Computed values

| Compound | Symmetry | Case | Functional | Remark | Result | experimental value |
|---|---|---|---|---|---|---|
| cubic AlF3Nb | Pm-3m | - | LDA | - | electronic DOS in a window of about ±0.2 eV centered on the Fermi energy 1.263 states/eV per atom | - |
| CuAg5Sn2 | Pm | -0.5% uniaxial strain along [001] | r²SCAN | - | electronic DOS in a window of about ±0.2 eV centered on the Fermi energy 0.257 states/eV per atom | - |
| cubic Cr3Ge | Pm-3n | ε = +1% along [111], all other strain components zero | r²SCAN | - | electronic DOS in a window of about ±0.2 eV centered on the Fermi energy 0.727 states/eV per atom; E_strained − E_unstrained 1.510 meV/atom; axial stress under uniaxial loading (tensile positive) 4.272 GPa | - |
| rhombohedral S6Sn2V | R-3 | - | rVV10 | - | electronic DOS in a window of about ±0.2 eV centered on the Fermi energy 0.466 states/eV per atom; G_Hill 20.50 GPa; polycrystalline Young's modulus (Hill) 52.69 GPa; elastic tensor component C11 117.5 GPa; elastic tensor component C12 34.86 GPa; elastic tensor component C13 23.63 GPa | - |
| TaSe2 | R-3m | +1.6% biaxial strain in the (0001) plane, other dimensions held | r2SCAN+D3(BJ) | - | electronic DOS in a window of about ±0.2 eV centered on the Fermi energy 0.588 states/eV per atom; average electron speed at the Fermi level 4.674 10⁵ m/s; E_strained − E_unstrained 5.660 meV/atom; mean in-plane stress (negative in compression) 2.458 GPa | - |
| orthorhombic BaBi4Cu2 | Cmmm | (010) biaxial strain, ε = +0.8% | rev-vdW-DF2 | - | electronic DOS in a window of about ±0.2 eV centered on the Fermi energy 0.530 states/eV per atom; E_strained − E_unstrained 0.887 meV/atom; mean in-plane stress (negative in compression) 0.634 GPa | - |
| Ca3Y | Cmmm | - | WC | - | electronic DOS in a window of about ±0.2 eV centered on the Fermi energy 1.812 states/eV per atom; average electron speed at the Fermi level 1.439 10⁵ m/s | - |
| tetragonal Co2Si2Zr | I4/mmm | (100) biaxial strain, ε = +3% | LDA | - | electronic DOS in a window of about ±0.2 eV centered on the Fermi energy 0.514 states/eV per atom; E_strained − E_unstrained 25.12 meV/atom; mean in-plane stress (negative in compression) 9.877 GPa | - |
| trigonal silver indium telluride | P3m1 | (0001) biaxial strain, ε = -1.6% | r²SCAN | - | electronic DOS in a window of about ±0.2 eV centered on the Fermi energy 0.119 states/eV per atom | - |
| Ta8W | I4/mmm | +1.8% shear strain between [100] and [001] | r²SCAN | - | electronic DOS in a window of about ±0.2 eV centered on the Fermi energy 1.138 states/eV per atom; E_strained − E_unstrained 1.622 meV/atom; shear stress 1.478 GPa | - |
| MnCu4Al5 | P4/mmm | on the lattice of MnCu4Zn5 | MS-PBEl | - | electronic DOS in a window of about ±0.2 eV centered on the Fermi energy 0.360 states/eV per atom; maximum spin magnetic moment on a single atom 2.452 μ_B | - |
| orthorhombic Nb5NiPtTi | Pmm2 | (100) biaxial strain, ε = -1.5% | r²SCAN | - | electronic DOS in a window of about ±0.2 eV centered on the Fermi energy 0.745 states/eV per atom; E_strained − E_unstrained 9.916 meV/atom; mean in-plane stress (negative in compression) -6.577 GPa | - |
| MoPd2 | Immm | - | r²SCAN | - | electronic DOS in a window of about ±0.2 eV centered on the Fermi energy 0.650 states/eV per atom; average electron speed at the Fermi level 4.823 10⁵ m/s | - |
| orthorhombic Co5Mo2Rh | Amm2 | (010) biaxial strain, ε_∥ = +3%, ε_⊥ = 0 | HSE06 | - | electronic DOS in a window of about ±0.2 eV centered on the Fermi energy 0.470 states/eV per atom; DOS spin polarization near E_F 11.31 %; maximum spin magnetic moment on a single atom 1.937 μ_B | - |
| hexagonal Ge2Ni2PdTi | P-6m2 | - | MS-B86bl | - | electronic DOS in a window of about ±0.2 eV centered on the Fermi energy 0.696 states/eV per atom | - |
| orthorhombic AgNi2Ru4 | Imm2 | - | LDA | - | electronic DOS in a window of about ±0.2 eV centered on the Fermi energy 0.986 states/eV per atom | - |
| orthorhombic Al2Ir3Rh3 | Pmmm | - | LDA | - | electronic DOS in a window of about ±0.2 eV centered on the Fermi energy 0.934 states/eV per atom | - |
| monoclinic NiPd2RuSi4 | Pm | +0.5% [010] uniaxial strain | PBEsol | - | electronic DOS in a window of about ±0.2 eV centered on the Fermi energy 0.237 states/eV per atom; E_strained − E_unstrained 0.167 meV/atom; axial stress under uniaxial loading (tensile positive) 0.602 GPa | - |
| tetragonal Co2Hf2Pt | P4/mbm | - | PBEsol+SOC | - | electronic DOS in a window of about ±0.2 eV centered on the Fermi energy 0.982 states/eV per atom; maximum spin magnetic moment on a single atom 0.404 μ_B; highest atom-resolved orbital moment m_L in absolute value 0.020 μ_B | - |
| CoPt3Ni2Si3 | Imm2 | +1.5% uniaxial strain along [001] | LDA | - | electronic DOS in a window of about ±0.2 eV centered on the Fermi energy 0.700 states/eV per atom | - |
| tetragonal NbRu4Ta3 | I4/mmm | +0.8% [110] uniaxial strain | rev-vdW-DF2 | - | electronic DOS in a window of about ±0.2 eV centered on the Fermi energy 0.840 states/eV per atom | - |
| cubic BaFeO3 | Pm-3m | -2.4% [111] uniaxial strain | PBEsol | - | electronic DOS in a window of about ±0.2 eV centered on the Fermi energy 0.230 states/eV per atom; DOS spin polarization near E_F -22.94 %; maximum spin magnetic moment on a single atom 2.818 μ_B; E_strained − E_unstrained 6.820 meV/atom; axial stress under uniaxial loading (tensile positive) -7.346 GPa | - |
| cubic CoCu4Ta | F-43m | - | WC | - | electronic DOS in a window of about ±0.2 eV centered on the Fermi energy 0.400 states/eV per atom | - |
| orthorhombic Mo2Si4TaTi | Pmm2 | (100) biaxial strain, ε = -1.2% | vdW-DF3-opt1 | doubtful | electronic DOS in a window of about ±0.2 eV centered on the Fermi energy 0.444 states/eV per atom | - |
| tetragonal AgIr6Ni | P4/mmm | constrained to the PtAgIr6 lattice | HSE06 | - | electronic DOS in a window of about ±0.2 eV centered on the Fermi energy 0.636 states/eV per atom; DOS spin polarization near E_F -29.40 %; G_Hill 110.5 GPa; polycrystalline Young's modulus (Hill) 290.7 GPa; elastic tensor component C11 373.5 GPa; elastic tensor component C12 206.2 GPa | - |
| monoclinic GeSn | C2/m | (010) biaxial strain, ε = -2.4% | PBEsol | - | electronic DOS in a window of about ±0.2 eV centered on the Fermi energy 0.406 states/eV per atom; E_strained − E_unstrained 13.79 meV/atom; mean in-plane stress (negative in compression) -4.432 GPa | - |
| monoclinic P4TaTi3 | C2 | - | SCAN | - | electronic DOS in a window of about ±0.2 eV centered on the Fermi energy 0.874 states/eV per atom | - |
| rhombohedral AsInPSb | R3m | at p = 2 GPa | SCAN | - | electronic DOS in a window of about ±0.2 eV centered on the Fermi energy 0.187 states/eV per atom; average electron speed at the Fermi level 5.206 10⁵ m/s | - |
| hexagonal CrSn2 | P6222 | - | r²SCAN | - | electronic DOS in a window of about ±0.2 eV centered on the Fermi energy 0.573 states/eV per atom; DOS spin polarization near E_F -1.61 %; maximum spin magnetic moment on a single atom 3.907 μ_B | - |
| AgCuSn | I4/mmm | - | SCAN | - | electronic DOS in a window of about ±0.2 eV centered on the Fermi energy 0.306 states/eV per atom | - |
| cubic HfIrSn | F-43m | - | LAK | - | electronic DOS in a window of about ±0.2 eV centered on the Fermi energy 1.178 states/eV per atom; average electron speed at the Fermi level 2.897 10⁵ m/s | - |
| tetragonal manganese distannide | I4/mcm | +0.8% [001] uniaxial strain | v2-sregTM | - | electronic DOS in a window of about ±0.2 eV centered on the Fermi energy 0.486 states/eV per atom; DOS spin polarization near E_F -28.59 %; maximum spin magnetic moment on a single atom 2.387 μ_B | unstrained MnSn2 (tetragonal, I4/mcm): ordered moment 2.3 μB (for Mn, neutron diffraction) |